Simulation summary

compound & space group & system & functional & remark & ΔP$_{min}$, lowest principal value of the transition-state elastic dipole tensor less the orientational average of the ground-state one (P > 0 for expansion) [eV] & second-largest eigenvalue of the migration dipole tensor P$_{sad}$ − ⟨P$_{gs}$⟩, ground state averaged over its orientations, positive sign for dilation [eV] & maximum eigenvalue of the elastic dipole difference P$_{saddle}$ − ⟨P$_{gs}$⟩, with ⟨ ⟩ the average over orientations (positive = expansive) [eV] \\
\hline
rock-salt ZrN & Fm$\bar{3}$m, cubic & migration of the Nb$_{Zr}$–Va$_{Zr}$ pair, path: the lowest for long-range travel & PBEsol & a rival form or path lies close; not checked against measurements & 2.2 & 9.3 & 27.5 \\
cubic CaF$_{2}$ & Fm$\bar{3}$m, cubic & argon hopping between interstitial positions, path: the lowest for long-range travel, charge 0 & PBEsol & not checked against measurements & -3.1 & 1.8 & 6.8 \\
cubic InP & F$\bar{4}$3m, cubic & hafnium hopping between interstitial positions, path: the lowest for long-range travel, charge +2 & r²SCAN & this method missed its lab check & -5.8 & -0.4 & 0.9 \\
rhombohedral LaAlO3 & R-3c & Ag migration by the interstitial mechanism, path: the lowest for long-range travel, charge +2 & HSE06 & rough, as the host's stress is far from linear; the supercell may bias an open shell's anisotropy; depends on the cell's size; not checked against measurements & -0.2 & 6.2 & 11.6 \\
zinc-blende AlAs & F-43m & Mn migration by the interstitial mechanism, path: the lowest for long-range travel, charge +2 & r²SCAN & not checked against measurements & 0.0 & 2.7 & 2.7 \\
3C-SiC & F$\bar{4}$3m, cubic & zirconium hopping between interstitial positions, path: the lowest for long-range travel, charge +2 & r²SCAN & a change of spin could lower the barrier; a rival form or path lies close; a doubtful electronic state; not checked against measurements & -3.4 & 1.3 & 14.4 \\
cuprite (Cu$_{2}$O) & - & potassium hopping between interstitial positions, path: the lowest for long-range travel, charge +1 & PBEsol & a rival form or path lies close; not checked against measurements & -12.7 & -12.2 & -4.3 \\
theta-Al$_{2}$O$_{3}$ & - & tin hopping between interstitial positions, path: the lowest for long-range travel along one line, charge 0 & r²SCAN & a rival form or path lies close; not checked against measurements & -2.6 & 5.1 & 9.3 \\